Calculated properties

Formula; Theory; Remark; Log10 of the rate constant in s⁻¹ (300 °C, in 100 Pa of N2)
gas-phase reaction SiH2(CH3)2 → Si(CH3)2 + H2; transition-state theory on PBE0-D3(BJ) with Lindemann falloff; the same calculation in ωB97M-V missed its lab check on main-group rates; -10.6